Simulation summary

Within DFT (PBEsol), Ti2TaSi4Ge2 (C2) is found to have a compression modulus of 159 GPa. Within DFT (r2SCAN), Sc3Zr (C2/m) is found to have an electronic density of states near the Fermi level (within about 0.4 eV) of 1.498 states/eV per atom. Within DFT (PBEsol), an IrPt(100) slab (P4/nmm) (slab thickness = 5.5 Å) is found to have an electronic density of states near the Fermi level (within about 0.2 eV) of 1.149 states/eV per atom. Within DFT (PBEsol), a CeCuOS(100) slab (P4/nmm) (slab thickness = 7.7 Å) is found to have a WF of 3.05 eV. Within HISS+SOC, AgIn2AsSe2 (I-4m2) is found to have a calculated minimum direct band gap of 0.796 eV. Neutral antisite Ti on the Mn sublattice in TiMn2S6 (P-3m1) (36-atom supercell, elemental reference states) was studied in DFT (r2SCAN) (remark: doubtful: it includes the strain energy of another functional's geometry), where its E_f equals -1.83 eV. Within DFT (r2SCAN), a neutral Sn vacancy (site 1 of 2) in Ir5In2Sn5 (I4mm) (36-atom cell, from the pure elements) is found to have an E_f of 3.04 eV. An In atom occupying a Sn lattice site in SnSi2As4 (P-42m) (1 out of 4) was studied in DFT (r2SCAN), where its substitutional energy equals -0.02 eV.